Computed values

AgAl₃Li₂O₆ (C2/m), (001) plane strained biaxially by -1.6% by DFT-PBE => maximum distance from Al to its first-shell neighbors 2.040 Å, out-of-plane strain normal to (001) 1.418 %
AlGaO₆Sc₂ (Cm), uniaxial [100] strain of +0.75% by DFT-PBEsol => maximum distance from Al to its first-shell neighbors 2.012 Å, average lateral strain -0.212 %
Al₆NbTa (Cmmm), (010) plane strained biaxially by -0.75% by DFT-PBEsol => maximum distance from Al to its first-shell neighbors 2.861 Å, out-of-plane strain normal to (010) 0.279 %
Co3Al5 (Pm), -2% biaxial strain in the (001) plane by DFT-PBEsol => maximum distance from Al to its first-shell neighbors 2.934 Å, out-of-plane strain normal to (001) 1.587 %
AlN₃ScY (Amm2), at 4 gigapascals by DFT-r2SCAN => maximum distance from Al to its first-shell neighbors 2.269 Å, volume strain εV -2.448 %
Al₃O₄ (Imma) by DFT-PBE => maximum distance from Al to its first-shell neighbors 2.022 Å
Ga2Al3P3As2 (Cm), -4.5% biaxial strain in the (100) plane by DFT-PBE => maximum distance from Al to its first-shell neighbors 2.452 Å, out-of-plane strain normal to (100) 3.054 %
θ-Al₂O₃ (C2/m), uniaxial [010] strain of +0.5% by DFT-PBE => maximum distance from Al to its first-shell neighbors 2.029 Å, average lateral strain -0.113 %
Al₃AsGa₃P₅ (Pmm2), uniaxial [100] strain of +0.5% by DFT-PBE => maximum distance from Al to its first-shell neighbors 2.464 Å, average lateral strain -0.118 %
La2YAl3O9 (Cmmm) by DFT-PBE => maximum distance from Al to its first-shell neighbors 1.907 Å
InGaAl2O6 (Cm), +0.5% uniaxial strain along [001] by DFT (LDA) => maximum distance from Al to its first-shell neighbors 2.087 Å, average lateral strain -0.299 %
AlGa₃O₆ (Cm), uniaxial [010] strain of -1% by DFT-PBEsol => maximum distance from Al to its first-shell neighbors 2.009 Å, average lateral strain 0.257 %
PtCu2Al (C2/m), +1% uniaxial strain along [100] by DFT-PBE => maximum distance from Al to its first-shell neighbors 2.874 Å, average lateral strain -0.369 %
Al₄AsPSb₂ (Pmm2) by DFT-PBEsol => maximum distance from Al to its first-shell neighbors 2.628 Å
AlGa₂O₆Sc (P1), (100) plane strained biaxially by +1.5% by DFT-PBEsol => maximum distance from Al to its first-shell neighbors 2.065 Å, out-of-plane strain normal to (100) -1.584 %
AlGaMgO₄ (Imma), (001) plane strained biaxially by +3% by DFT-PBEsol => maximum distance from Al to its first-shell neighbors 1.974 Å, out-of-plane strain normal to (001) -3.628 %